{"compound": "α-cristobalite SiO2(101) with 4.9 single silanols per nm²", "system": "band of the Si-O stretch of OH bonded to Si (mixed with the bend of CH bonded to two C and Hf; the lower in wavenumber of 2 such; 2 modes per cell) at the reacting site after the step O-H* + HfCp(NMe2)3 → O-Hf(C5H5)(NMe2)2* + HNMe2, 1.6 nm² cell", "method": "rev-vdW-DF2", "remark": "the product may have lower forms", "mean length of the stretching bonds [Å]": 1.643}
{"compound": "β-Si3N4(10-10) surface terminated with 4.5 NH2 and 4.5 NH per nm²", "system": "band of the Si-N stretch of NH2 bonded to Si (2 modes per cell) at the reacting site after the step N-H* + HfCl4 → N-HfCl3* + HCl, lateral cell size 1.3 nm²", "method": "PBEsol", "remark": "the product may have lower forms", "mean length of the stretching bonds [Å]": 1.740}
{"compound": "amorphous InGaZnO4 with 6.9 OH/nm²", "system": "band of the Ga-O stretch of OH bonded to Ga (mixed with the bend of OH bonded to two Zn; the lower in wavenumber of 2 such; 2 modes per cell) at the reacting site before the step O-H* + MoO2Cl2 → O-MoO2Cl* + HCl, lateral cell size 1.2 nm²", "method": "rev-vdW-DF2", "remark": "one small patch, and a learned potential made the glass", "mean length of the stretching bonds [Å]": 1.840}
{"compound": "hydroxylated monoclinic HfO2(-111) slab carrying 2.3 bridging and 2.3 terminal OH groups per square nanometer", "system": "band of the antisymmetric Mo-O stretch of O bonded to Hf and Mo (the higher in wavenumber of 2 such; 2 modes per cell) at the reacting site after the step O-H* + O-MoO2Cl* → (O)2MoO2* + HCl (earlier: MoO2Cl2 binds at O-H and loses Cl as HCl), lateral cell size 1.3 nm²", "method": "PBEsol", "remark": "other bonds also changed, which the equation doesn't show; the product may have lower forms", "mean length of the stretching bonds [Å]": 1.831}
{"compound": "hydroxyl-covered (0001) face of alpha-Al2O3 with 15.3 bridged OH groups/nm²", "system": "band of the O-H stretch of hydrogen-bonded OH bonded to two Al (one mode per cell) at the reacting site before the step Ru(chd)(CO)3 → Ru(chd)(CO)2* + CO (chd = 1,3-cyclohexadiene), lateral cell size 1.4 nm²", "method": "r2SCAN+rVV10", "mean length of the stretching bonds [Å]": 0.973, "Cartesian force constant between the bond's two atoms (along the bond) [eV/Å²]": 43.7, "hydrogen-bond length from H to O [Å]": 2.08}
{"compound": "(111)-oriented silicon with hydrogen surface termination outside the reaction site", "system": "band of the Ge-H stretch of GeH bonded to three Si (one mode per cell) at the reacting site before the step Cl* + H* → HCl(g) (at two neighbouring top atoms (Ge-Cl and Ge-H)), lateral cell size 1.2 nm²", "method": "PBEsol", "mean length of the stretching bonds [Å]": 1.546}